Calculated properties

When Sr3GeSe (space group #156) is calculated with MACE-MPA-0 (machine-learned potential), the energy of formation is -0.87 eV/atom.
We ran GGA-PBEsol on an atomically thin sheet of MoTe2 and found that its electron affinity is 3.74 eV.